DFT results

formula  space group  method  result
TaTiZn2  P4mm  r²SCAN  volume magnetization μ_0M 0.14 T; spin polarization ratio at the Fermi level 21 %
Cu2S4Ti  Imma  r²SCAN  E_f -0.76 eV atom⁻¹
CuLa2ScSe5  Cmc21  r²SCAN  electron effective mass along a 0.78 mₑ; electron m* (∥ c) 1.1 mₑ; electron effective mass along b 9.5 mₑ
NaAc2InTe4  P2/m  r2SCAN+rVV10  electron effective mass along a direction 7° from [100] 0.46 mₑ; electron effective mass along b 0.47 mₑ; effective electron mass at 7° to the ab-plane normal 0.66 mₑ
AgBr6V2  P-31m  HSE06  largest sphere-integrated V moment magnitude 2.52 μB
Y2C2Se  C2/c  r²SCAN  imaginary dielectric function ε_2 (interband only) at 3 eV 7.3; imaginary dielectric function ε_2 (interband only) at 5 eV 6.1
Cu2Pt3Ti  Cmmm  r²SCAN  shear modulus 88.5 GPa; tensile modulus 234 GPa; Poisson's coefficient ν 0.32; crystallographic density D_x 15.1 g/cc; bulk modulus 221 GPa; universal anisotropy 0.46
Sc2Zn  Cmcm  r²SCAN  Sc 3d orbital occupancy per atom 2.0; barycentre of the filled part of the Sc 3d band referenced to the Fermi energy -1.09 eV; Zn 3d orbital occupancy per atom 9.9; barycentre of the filled part of the Zn 3d band referenced to the Fermi energy -7.17 eV
In2Na2O6Pd  C2/m  r2SCAN + spin-orbit coupling  VB spin splitting 0.00 meV; α (VB spin splitting) 0.00 eV Å; energy separation of the spin-split conduction bands 0.00 meV; conduction-band spin-splitting coefficient α 0.00 eV Å
Ir3PdSi4  Pm  r²SCAN  L* (CIELAB colour) 71; CIELAB a* 0.00; CIE 1976 b* coordinate -1; chroma (C*_ab) 1
Cs2KLuI6  Fm-3m  r2SCAN+rVV10  electron effective mass for density of states calculations 4.0 mₑ; effective density of states in the conduction band at 300 K 2e+20 per cm³; energy distance from the lowest conduction band to the next 0.00 eV; hole effective mass m_p* 1.6 mₑ; hole DOS mass m_dh 6.0 mₑ; VB effective density of states at 300 K 3.6e+20 per cm³
Y3GeN  Cmcm  r²SCAN  d(log moment)/d(log volume) -0.25; bulk modulus 93.6 GPa
BaMgSn2  Pnma  r²SCAN  magnitude of the Mg quadrupole coupling constant 3.08 MHz; highest ν_NQR(Mg) 0.896 MHz
Ca2IrSi  R3m  r2SCAN+rVV10  Ir 5d orbital occupancy per atom 8.4; barycentre of the filled part of the Ir 5d band referenced to the Fermi energy -2.97 eV; Si 3p orbital occupancy per atom 3.3; barycentre of the filled part of the Si 3p band referenced to the Fermi energy -3.45 eV
Hf2O9Sr3Ti  P-3m1  HSE06  calculated band gap 4.34 eV
IrLa2Zn3  Cm  r²SCAN  C11 102 GPa; C12 61.8 GPa; C13 52.5 GPa; C22 125 GPa; C23 65.9 GPa; C33 89.3 GPa
BaGe2PdPt  I-4m2  r²SCAN  width of the photon-energy range with hyperbolic dispersion 0.00 eV; mean interband ε″ (800–2500 nm) 17
palladium tetrafluoride  P212121  r²SCAN  first-neighbor distance r(Pd–F) 1.84 Å
Al5S12Y3  Ia-3d  r²SCAN  energy above hull (E_hull) 0.0 meV/atom; cohesive energy 4.98 eV atom⁻¹; crystallographic density D_x 3.18 g/cc
CoCrMn2  P4/mmm  r²SCAN  absorption cross section per unit volume of a small sphere in water from 400 to 700 nm 9.5 μm²/μm³; absorption cross section per unit volume of a small sphere in water from 700 to 1350 nm 3.9 μm²/μm³
Au2In4Pt  P-1  r²SCAN  E_f -0.34 eV atom⁻¹
Co2La6Mg  C2/m  r²SCAN  C46 0.7 GPa
LiRb2S4Sb  Fddd  r2SCAN+rVV10 shifted to the HSE06 gap  a-axis refractive index at 589 nm 2.07; RI at 589 nm (along b) 2.08; refractive index n_c at 589 nm 2.02
HgI3Li  Cmc21  r²SCAN  r²SCAN bandgap excluding SOC 2.15 eV